Computed values

* vitreous GeO₂, reaction Ge-O + HF → Ge-F + H-O of one molecule with one Ge-O bond, for one 1.73 Å Ge–O bond chosen for its low-energy transition state, attacked Ge coordinated by 4 O, leaving O by 2 Ge, Ge–O–Ge angle 130°: r2SCAN+rVV10 (remark: a learned potential made the glass; the attacked bond doesn't fully break) calculated zone-centre energy gap of the cell at the reaction's saddle point 3.67 eV, calculated band gap Eg of the simulation cell (Γ point, product) 3.64 eV
* SiO₂ glass of ordinary density modelled by the bond-switching method, reaction Si-O + HF → Si-F + H-O of one molecule with one Si-O bond, site selected as typical, Si–O distance 1.62 Å, first shell of 4 O for the attacked Si and 2 Si for the leaving O, Si–O–Si = 157°: PBE0-D3(BJ) on r2SCAN+rVV10 geometries (remark: the glass is a bond-switching model) calculated band gap Eg at Γ of the pristine host (no molecule present) 8.31 eV, calculated Eg (supercell, Γ, pre-reaction complex) 8.26 eV, calculated zone-centre energy gap of the cell at the reaction's saddle point 8.12 eV, calculated band gap Eg of the simulation cell (Γ point, product) 8.24 eV
* amorphous carbon-doped silicon oxide (SiCOH) with a methyl/Si molar ratio of two thirds (represented by Si₂₇C₁₈O₄₅H₅₄), reaction Si-O + H2O → Si-OH + H-O of one molecule with one Si-O bond, for one 1.61 Å Si–O bond chosen for its low-energy transition state, attacked Si coordinated by 4 O, leaving O by 2 Si, Si–O–Si angle 133°: r2SCAN+rVV10 (remark: the glass is a bond-switching model) calculated band gap Eg at Γ of the pristine host (no molecule present) 6.13 eV, calculated Eg (supercell, Γ, pre-reaction complex) 5.96 eV, calculated zone-centre energy gap of the cell at the reaction's saddle point 6.04 eV, calculated band gap Eg of the simulation cell (Γ point, product) 5.90 eV
* amorphous SiCN:H with a hydrogen content of 39 at.% (simulation cell Si₃₆N₂₂C₂₈H₅₄), reaction Si-CH3 + HBr → Si-Br + CH4 of one molecule with one Si-CH3 bond, for a single Si–C bond of 1.87 Å chosen as representative, the attacked Si having 1 H and 3 C nearest neighbours and the leaving C having 3 H and 1 Si, at 105°, 113° and 114° to the bond: PBE0-D3(BJ) on r2SCAN+rVV10 geometries (remark: the glass is a bond-switching model; a higher saddle may lie on the way) calculated zone-centre energy gap of the cell at the reaction's saddle point 5.29 eV
* amorphous hydrogenated silicon nitride (SiN:H) with 20 atomic percent hydrogen (simulation cell Si₄₄N₆₂H₂₆), reaction Si-H + CH3OH → Si-OCH3 + H2 of one molecule with one Si-H bond, attack at a single representative 1.47 Å bond, on a four-coordinate Si with H at 1.47 Å and N at 1.70, 1.73 and 1.78 Å, departing H bound to 1 Si: PBE0-D3(BJ) on r2SCAN+rVV10 geometries (remark: the glass is a bond-switching model) calculated band gap Eg at Γ of the pristine host (no molecule present) 6.01 eV, calculated Eg (supercell, Γ, pre-reaction complex) 5.98 eV, calculated zone-centre energy gap of the cell at the reaction's saddle point 5.90 eV, calculated band gap Eg of the simulation cell (Γ point, product) 6.01 eV
* methylated silica glass (SiCOH) with equal numbers of methyl groups and Si atoms (simulation cell Si₂₂C₂₂O₃₃H₆₆), reaction Si-O + HF → Si-F + H-O of one molecule with one Si-O bond, for one 1.63 Å Si–O bond selected for low transition-state energy, attacked Si coordinated by 3 O and 1 C, leaving O by 2 Si, Si–O–Si angle 132°: PBE0-D3(BJ) on r2SCAN+rVV10 geometries (remark: the glass is a bond-switching model) calculated band gap Eg at Γ of the pristine host (no molecule present) 7.60 eV, calculated Eg (supercell, Γ, pre-reaction complex) 7.60 eV, calculated band gap Eg of the simulation cell (Γ point, product) 7.64 eV
* amorphous Hf2Si2O5N2, reaction Hf-N + NH3 → Hf-NH2 + H-N of one molecule with one Hf-N bond, at one 2.38 Å bond picked as typical, with the attacked Hf bonded to 4 O and 2 N, and the leaving N to 2 Si and 2 Hf at angles of 94°, 96° and 141° to the bond: PBE0-D3(BJ) on r2SCAN+rVV10 geometries (remark: a learned potential made the glass) calculated band gap Eg at Γ of the pristine host (no molecule present) 4.96 eV, calculated Eg (supercell, Γ, pre-reaction complex) 4.88 eV, calculated band gap Eg of the simulation cell (Γ point, product) 4.95 eV
* vitreous MgSiO₃, reaction Mg-O + HF → Mg-F + H-O of one molecule with one Mg-O bond, at a representative 2.35 Å Mg–O bond, with the attacked Mg coordinated by 6 O, and the leaving O by 1 Si and 3 Mg at 79°, 113° and 126° to that bond: PBE0-D3(BJ) on r2SCAN+rVV10 geometries (remark: a learned potential made the glass) calculated band gap Eg at Γ of the pristine host (no molecule present) 6.43 eV
* vitreous HfAl₂O₅, reaction Al-O + HF → Al-F + H-O of one molecule with one Al-O bond, for cleavage of one 1.88 Å bond chosen for its low final-state energy, with attack on Al bound to 6 O and the leaving O bridging 3 Al at 89° and 120° to the cleaved bond: PBE0-D3(BJ) on r2SCAN+rVV10 geometries (remark: a learned potential made the glass; the molecule falls apart with no barrier) calculated band gap Eg of the simulation cell (Γ point, product) 6.67 eV
* amorphous SiOCN with 11 at.% H (Si₄₀O₄₀N₁₈C₁₀H₁₄ model), reaction Si-N + NH3 → Si-NH2 + H-N of one molecule with one Si-N bond, one reaction site chosen for a low transition state: 1.8 Å bond, attacked Si with 1 O, 2 N and 1 C nearest neighbors, leaving N 3-fold coordinated by Si at 111° and 131° to the bond: r2SCAN+rVV10 (remark: the glass is a bond-switching model) calculated band gap Eg at Γ of the pristine host (no molecule present) 4.68 eV, calculated Eg (supercell, Γ, pre-reaction complex) 4.66 eV, calculated zone-centre energy gap of the cell at the reaction's saddle point 4.00 eV, calculated band gap Eg of the simulation cell (Γ point, product) 4.75 eV
* vitreous La₂Si₂O₇, reaction La-O + HF → La-F + H-O of one molecule with one La-O bond, reaction at one typical 2.51 Å bond, where the attacked La has 7 O ligands and the departing O binds 1 Si and 2 La at 97° and 136° to that bond: PBE0-D3(BJ) on r2SCAN+rVV10 geometries (remark: a learned potential made the glass) calculated band gap Eg at Γ of the pristine host (no molecule present) 6.96 eV
* vitreous Al₂O₃, reaction Al-O + NH3 → Al-NH2 + H-O of one molecule with one Al-O bond, one representative bond of length 1.91 Å between the attacked Al (bound to 5 O) and the departing O (bound to 4 Al, at 91°, 92° and 156° to the bond): PBE0-D3(BJ) on r2SCAN+rVV10 geometries (remark: a learned potential made the glass) calculated band gap Eg at Γ of the pristine host (no molecule present) 6.40 eV
* amorphous SiBCN with 8 at.% H (Si₂₈B₂₄N₅₄C₈H₁₀ model), reaction Si-N + H2 → Si-H + H-N of one molecule with one Si-N bond, one 1.82 Å bond, chosen for its low-lying saddle point, between the attacked Si (bonded to 4 N) and the leaving N (bonded to 1 B and 2 Si, at 78° and 136° to the bond): PBE0-D3(BJ) on r2SCAN+rVV10 geometries (remark: the glass is a bond-switching model; this glass's gap and easiest reactions may be those of defects; the molecule splits at another bond first) calculated band gap Eg of the simulation cell (Γ point, product) 4.01 eV
* methyl-terminated OSG (SiCOH) with Me/Si ≈ 0.33 (Si₃₀C₁₀O₅₅H₃₀ cell), reaction Si-O + HCl → Si-Cl + H-O of one molecule with one Si-O bond, site selected as typical, Si–O distance 1.62 Å, first shell of 4 O for the attacked Si and 2 Si for the leaving O, Si–O–Si = 132°: PBE0-D3(BJ) on r2SCAN+rVV10 geometries (remark: the glass is a bond-switching model; the highest of 2 saddles) calculated zone-centre energy gap of the cell at the reaction's saddle point 7.15 eV
* phosphosilicate glass with one P to eight Si (modelled as Si32P4O74), reaction P-O + HCl → P-Cl + H-O of one molecule with one P-O bond, at one 1.56 Å bond picked as typical, with the attacked P bonded to 4 O, and the leaving O to 1 P and 1 Si at an angle of 144° to the bond: PBE0-D3(BJ) on r2SCAN+rVV10 geometries (remark: the glass is a bond-switching model) calculated band gap Eg at Γ of the pristine host (no molecule present) 7.93 eV, calculated Eg (supercell, Γ, pre-reaction complex) 7.38 eV, calculated band gap Eg of the simulation cell (Γ point, product) 7.87 eV
* vitreous HfSiO₄, reaction Hf-O + HCl → Hf-Cl + H-O of one molecule with one Hf-O bond, attack at the Hf of one HfO6 unit, 1.95 Å bond picked for low final-state energy, leaving O shared by 2 Hf with a bridging angle of 107°: r2SCAN+rVV10 (remark: a learned potential made the glass) calculated band gap Eg at Γ of the pristine host (no molecule present) 4.79 eV
* non-crystalline SiO₂ with 1 mol of OH per 6 mol of Si (simulation cell Si₃₆O₇₅H₆), reaction Si-OH + HF → Si-F + H2O of one molecule with one Si-OH bond, scission of one typical 1.61 Å bond, first shell of attacked Si: 4 O, of departing O: 1 H + 1 Si, O-centered angle involving this bond 127°: PBE0-D3(BJ) on r2SCAN+rVV10 geometries (remark: the glass is a bond-switching model) calculated band gap Eg at Γ of the pristine host (no molecule present) 8.20 eV, calculated Eg (supercell, Γ, pre-reaction complex) 8.17 eV, calculated band gap Eg of the simulation cell (Γ point, product) 8.18 eV
* borophosphosilicate glass with a 3:2:14 molar ratio of boron to phosphorus to silicon (model composition Si₂₈B₆P₄O₇₅), reaction B-O + H2O → B-OH + H-O of one molecule with one B-O bond, for cleavage of an individual 1.36 Å B–O bond chosen for a low-lying transition state, target B bearing 3 O, departing O shared by 1 B and 1 Si, bridging angle 160°: PBE0-D3(BJ) on r2SCAN+rVV10 geometries (remark: the glass is a bond-switching model) calculated band gap Eg at Γ of the pristine host (no molecule present) 7.63 eV, calculated Eg (supercell, Γ, pre-reaction complex) 7.58 eV, calculated zone-centre energy gap of the cell at the reaction's saddle point 7.60 eV, calculated band gap Eg of the simulation cell (Γ point, product) 7.86 eV
* amorphous hydrogenated silicon carbide (a-SiC:H) containing 42 at.% hydrogen (Si₄₀C₄₄H₆₀ model), reaction Si-H + NH3 → Si-NH2 + H2 of one molecule with one Si-H bond, at one 1.48 Å bond picked as typical, with the attacked Si bonded to 1 H, 1 C and 2 Si, and the leaving H to 1 Si: r2SCAN+rVV10 (remark: the glass is a bond-switching model) calculated band gap Eg at Γ of the pristine host (no molecule present) 3.16 eV, calculated Eg (supercell, Γ, pre-reaction complex) 3.18 eV, calculated band gap Eg of the simulation cell (Γ point, product) 2.98 eV
* amorphous ZrO2, reaction Zr-O + H2 → Zr-H + H-O of one molecule with one Zr-O bond, at one 2.07 Å bond picked for a low transition state, with the attacked Zr bonded to 6 O, and the leaving O to 3 Zr at angles of 126° and 129° to the bond: PBE0-D3(BJ) on r2SCAN+rVV10 geometries (remark: a learned potential made the glass) calculated band gap Eg at Γ of the pristine host (no molecule present) 6.01 eV, calculated Eg (supercell, Γ, pre-reaction complex) 5.94 eV
* vitreous Si₃N₄, reaction Si-N + H2 → Si-H + H-N of one molecule with one Si-N bond, one bond chosen as representative, 1.75 Å long, coordination 4 N at the attacked Si and 3 Si at the leaving N, angles to the bond at that N 113° and 123°: r2SCAN+rVV10 (remark: a learned potential made the glass; the attacked bond doesn't fully break) calculated zone-centre energy gap of the cell at the reaction's saddle point 3.42 eV, calculated band gap Eg of the simulation cell (Γ point, product) 3.38 eV
* amorphous Si4O5N2, reaction Si-O + HF → Si-F + H-O of one molecule with one Si-O bond, at one 1.65 Å bond picked for a low product, with the attacked Si bonded to 2 O and 2 N, and the leaving O to 2 Si at an angle of 91° to the bond: PBE0-D3(BJ) on r2SCAN+rVV10 geometries (remark: a learned potential made the glass; the attacked bond doesn't fully break) calculated zone-centre energy gap of the cell at the reaction's saddle point 6.08 eV, calculated band gap Eg of the simulation cell (Γ point, product) 6.08 eV